{"formula": "gaseous GeF(OH)", "case": "name: fluoro(hydroxo)germanium", "xc": "binary-encounter-Bethe (BEB) theory on Hartree-Fock orbitals with an ωB97M-V threshold", "remark": "not checked against measurements", "⟨σ_ion v⟩ for Maxwellian electrons at kT_e = 2 eV [m³/s]": 7e-17, "⟨σ_ion v⟩ for Maxwellian electrons at kT_e = 3 eV [m³/s]": 6.9e-16, "⟨σ_ion v⟩ for Maxwellian electrons at kT_e = 5 eV [m³/s]": 5.3e-15, "⟨σ_ion v⟩ for Maxwellian electrons at kT_e = 10 eV [m³/s]": 3.2e-14}
{"formula": "gaseous TiHCl3", "case": "name: trichlorohydridotitanium", "xc": "binary-encounter-Bethe (BEB) theory on Hartree-Fock orbitals with an ωB97M-V threshold", "remark": "not checked against measurements; Hartree-Fock's electronic state may differ from DFT's", "⟨σ_ion v⟩ for Maxwellian electrons at kT_e = 2 eV [m³/s]": 1.3e-16, "⟨σ_ion v⟩ for Maxwellian electrons at kT_e = 3 eV [m³/s]": 1.5e-15, "⟨σ_ion v⟩ for Maxwellian electrons at kT_e = 5 eV [m³/s]": 1.3e-14, "⟨σ_ion v⟩ for Maxwellian electrons at kT_e = 10 eV [m³/s]": 7.8e-14}
{"formula": "gaseous IrOCl2", "case": "name: dichlorooxoiridium", "xc": "binary-encounter-Bethe (BEB) theory on Hartree-Fock orbitals with an ωB97M-V threshold", "remark": "not checked against measurements; its ionization threshold is unsure; Hartree-Fock's electronic state may differ from DFT's", "⟨σ_ion v⟩ for Maxwellian electrons at kT_e = 2 eV [m³/s]": 1.4e-16, "⟨σ_ion v⟩ for Maxwellian electrons at kT_e = 3 eV [m³/s]": 1.5e-15, "⟨σ_ion v⟩ for Maxwellian electrons at kT_e = 5 eV [m³/s]": 1.2e-14, "⟨σ_ion v⟩ for Maxwellian electrons at kT_e = 10 eV [m³/s]": 7e-14}
{"formula": "gaseous Zn(OAc)", "case": "name: (acetato)zinc", "xc": "binary-encounter-Bethe (BEB) theory on Hartree-Fock orbitals with an ωB97M-V threshold", "remark": "not checked against measurements", "⟨σ_ion v⟩ for Maxwellian electrons at kT_e = 2 eV [m³/s]": 3e-16, "⟨σ_ion v⟩ for Maxwellian electrons at kT_e = 3 eV [m³/s]": 1.9e-15, "⟨σ_ion v⟩ for Maxwellian electrons at kT_e = 5 eV [m³/s]": 1.1e-14, "⟨σ_ion v⟩ for Maxwellian electrons at kT_e = 10 eV [m³/s]": 5.9e-14}
{"formula": "gaseous BH(NEtMe)", "case": "name: (ethylmethylamido)hydridoboron", "xc": "binary-encounter-Bethe (BEB) theory on Hartree-Fock orbitals with an ωB97M-V threshold", "remark": "not checked against measurements", "⟨σ_ion v⟩ for Maxwellian electrons at kT_e = 2 eV [m³/s]": 5.4e-16, "⟨σ_ion v⟩ for Maxwellian electrons at kT_e = 3 eV [m³/s]": 3.1e-15, "⟨σ_ion v⟩ for Maxwellian electrons at kT_e = 5 eV [m³/s]": 1.7e-14, "⟨σ_ion v⟩ for Maxwellian electrons at kT_e = 10 eV [m³/s]": 8.5e-14}
{"formula": "gaseous In(iPr)3", "case": "name: triisopropylindium", "xc": "binary-encounter-Bethe (BEB) theory on Hartree-Fock orbitals with an ωB97M-V threshold", "remark": "not checked against measurements", "⟨σ_ion v⟩ for Maxwellian electrons at kT_e = 2 eV [m³/s]": 1.2e-15, "⟨σ_ion v⟩ for Maxwellian electrons at kT_e = 3 eV [m³/s]": 7.2e-15, "⟨σ_ion v⟩ for Maxwellian electrons at kT_e = 5 eV [m³/s]": 4.1e-14, "⟨σ_ion v⟩ for Maxwellian electrons at kT_e = 10 eV [m³/s]": 2e-13}
{"formula": "gaseous TeH(NCO)", "case": "name: hydrido(isocyanato)tellurium", "xc": "binary-encounter-Bethe (BEB) theory on Hartree-Fock orbitals with an ωB97M-V threshold", "remark": "not checked against measurements", "⟨σ_ion v⟩ for Maxwellian electrons at kT_e = 2 eV [m³/s]": 3.9e-16, "⟨σ_ion v⟩ for Maxwellian electrons at kT_e = 3 eV [m³/s]": 2.6e-15, "⟨σ_ion v⟩ for Maxwellian electrons at kT_e = 5 eV [m³/s]": 1.4e-14, "⟨σ_ion v⟩ for Maxwellian electrons at kT_e = 10 eV [m³/s]": 6.7e-14}
{"formula": "gaseous AlMe2(tBu)", "case": "name: (tert-butyl)dimethylaluminium", "xc": "binary-encounter-Bethe (BEB) theory on Hartree-Fock orbitals with an ωB97M-V threshold", "remark": "not checked against measurements", "⟨σ_ion v⟩ for Maxwellian electrons at kT_e = 2 eV [m³/s]": 5.2e-16, "⟨σ_ion v⟩ for Maxwellian electrons at kT_e = 3 eV [m³/s]": 4e-15, "⟨σ_ion v⟩ for Maxwellian electrons at kT_e = 5 eV [m³/s]": 2.6e-14, "⟨σ_ion v⟩ for Maxwellian electrons at kT_e = 10 eV [m³/s]": 1.4e-13}